Computed values

[r²SCAN] KTaI6 (No. 216): volume = 47.3 Å³/atom
[r²SCAN] Cs2PtN2 (No. 71): electronic permittivity by r2SCAN = 7.16
[r²SCAN] BaHgZn (P63/mmc), no spin: bulk modulus = 34 GPa
[r2SCAN+rVV10] LiHoF4 (I41/a): bulk modulus = 95 GPa
[r2SCAN+U (on a learned potential's structures, which DFT didn't relax again where its forces were small, with any size correction from that potential's own relaxations)] CaMnCr2O6 (No. 38), ion: Ca, by: vacancy, directions: 1: migration barrier for Ca by vacancies = 0.76 eV
[r²SCAN] Hf5Te4 (No. 87): formation energy = -0.72 eV/atom
[HSE] NiMnI4 (R-3m): calculated band gap = 2.21 eV
[r2SCAN+rVV10] LaCuOS (P4/nmm): calculated band gap = 1.91 eV; vs measured: band gap 3.1 eV (ZrCuSiAs type)
[GGA-PBE] CsPbVS4 (No. 23): formation energy = -0.88 eV/atom
[r2SCAN+rVV10] Mg2CrF6 (No. 31): volume = 11.6 Å³/atom
[r2SCAN+rVV10] Re3O5Cl8 (No. 5): formation energy = -1.21 eV/atom
[DFT-LDA] Sc2RuBe2 (No. 127): formation energy = -0.13 eV/atom
[r2SCAN+rVV10] ZnSn3S4 (No. 160): net magnetic moment = 0.00 μB/atom
[r²SCAN] Na5LiSb2 (No. 187): electronic permittivity by r2SCAN = 6.92
[r2SCAN+rVV10] Ba2V3O9 (No. 4): largest atomic moment = 0.69 μB, magnetisation = 0.00 T, lead of parallel spins over the best other order = -3 meV per magnetic atom
[r2SCAN+U] Au2V2F15 (C2/m): volume = 17.1 Å³/atom
[r²SCAN] NaLi3Ba (No. 8): density = 1.77 g/cm³, cohesive energy = 1.54 eV/atom, states at Fermi level = 0.733 per eV per atom
[r2SCAN+rVV10] ZrBrCl (No. 186): net magnetic moment = 0.00 μB/atom
[GGA-PBE] Zr3Pt3Sb4 (No. 220): net magnetic moment = 0.00 μB/atom
[r²SCAN] Cs2KYF6 (No. 225): density = 4.01 g/cm³, energy above competing phases = -15 meV/atom, cohesive energy = 4.76 eV/atom
[r²SCAN] UAu2Si (Cmcm): formation energy = -0.39 eV/atom
[r²SCAN] Au2In3Pb (No. 224): formation energy = -0.23 eV/atom
[r²SCAN] Tl2SnO2F2 (No. 139): density = 8.09 g/cm³, energy above competing phases = 77 meV/atom, cohesive energy = 3.92 eV/atom
[r²SCAN] Pb2TiMoO7 (No. 46): volume = 13.5 Å³/atom
[r2SCAN+U] Cs2CrF5 (No. 123): volume = 21.6 Å³/atom
[r²SCAN] HfV2N3 (No. 13): density = 8.84 g/cm³, energy above competing phases = 80 meV/atom, cohesive energy = 6.47 eV/atom
[r²SCAN] Sc4RhPt6Ga6 (No. 229): formation energy = -1.07 eV/atom
[r2SCAN+U] Mg5Ni2O8 (No. 131): net magnetic moment = 0.00 μB/atom
[HSE06+D3] Nb3TeI7 (P3m1): calculated band gap = 1.12 eV
[G0W0 from r2SCAN, before the exciton] CaAgBr3 (P-3m1): calculated band gap by G0W0, before the exciton = 3.72 eV
[HSE] K3BiBr6 (No. 14): calculated least direct gap = 4.51 eV
[HSE] K4BeP2 (No. 166): calculated band gap = 1.89 eV